First-principles data

formula	space group	system	theory	remark	result	measured
Rb2Au2I5Cl	Cm	-3% biaxial strain in the (100) plane	DFT (r2SCAN)	-	total energy per atom referenced to zero strain 8.591 meV atom⁻¹; average in-plane normal stress (+ tensile, − compressive) -1.230 GPa	-
cinnabar (HgS)	P3221	-	GLLB-SC	-	effective mass of electrons 0.61 m_0	HgS (zinc blende, F-43m): electron mass = 0.05 m_e
Al1 Ge2 S5 Sb1	-	2D form, biaxial strain ε<sub>∥</sub> = +0.8%	GLLB-SC	-	calculated lowest direct bandgap 1.184 eV	-
Ge1 I2 La1 Lu1	-	2D form, biaxial strain ε<sub>∥</sub> = -1.2%	DFT-PBEsol	doubtful	ionisation energy 4.48 eV	-
rhombohedral perovskite rubidium germanium iodide	-	+1.5% isotropic strain within the (10-10) plane	rSCAN	doubtful: the k-mesh, or the interpolation on it, may be too coarse	effective mass of electrons 0.35 m_0	-
BaAl2TiO6	P4/mmm	-	DFT (r2SCAN)	-	average volume per atom 10.3 Å³/atom	-
C1 Si1 Ta1 V1	#160	uniaxial strain ε = +1% along [0001]	PET-MAD-S 1.6 (machine-learned potential)	-	total energy per atom referenced to zero strain 1.066 meV atom⁻¹; uniaxial stress (tension positive) 2.525 GPa	-
hafnium oxide	#29	+2% isotropic strain within the (001) plane	DFT-PBEsol	-	calculated band-gap energy 4.31 eV	HfO2 (phase not stated): band gap = 5.6 eV (approximate, gate dielectric)
hexagonal indium nitride	-	pressurized to 3 GPa	DFT (r2SCAN)	doubtful: the gap is so narrow that the bands may be crossed or inverted	calculated lowest direct bandgap 0.123 eV	InN (wurtzite, P63mc) at ambient pressure: band gap = 0.7 eV (298 K, approximate)
Ag4 Ca1 O4 Sr1	#5	-	MACE-MPA-0 (machine-learned potential)	-	modulus of rigidity (Hill average) 7.96 GPa; isotropic Young's modulus in the Voigt–Reuss–Hill (VRH) scheme 22.15 GPa; Voigt-Reuss-Hill Poisson ratio ν<sub>VRH</sub> 0.392; polycrystalline longitudinal sound velocity 2.824 km/s; transverse elastic wave velocity in the polycrystal 1.191 km/s; elastic-constant Debye temperature T<sub>D</sub> 151.8 K	-
Au1 Fe1 Pt2	#123	at the lattice parameters of FePt<sub>2</sub>Ni	WC	-	density of electronic states g(E) within roughly 0.2 eV on either side of the Fermi level 0.939 states/eV per atom; Fermi velocity averaged over the Fermi surface 3.452 10⁵ m/s; DOS spin polarization near E<sub>F</sub> -58.87 %; largest local magnetic moment (spin contribution) 2.976 μB	-
O1 S1 V1	#31	-	DFT-PBEsol	-	density of electronic states g(E) within roughly 0.2 eV on either side of the Fermi level 0.535 states/eV per atom; DOS spin polarization near E<sub>F</sub> 25.41 %; largest local magnetic moment (spin contribution) 0.741 μB	-